First-principles data

| crystal | space group | case | method | density of states N(E) averaged over approximately E_F ± 0.2 eV [states/eV per atom] |
|---|---|---|---|---|
| BaMgZnGa2 | I-4m2 | -1% uniaxial strain along [110] | LDA | 0.467 |
| MoWB | Cmcm | on the lattice of NbWB | r²SCAN+SOC | 0.403 |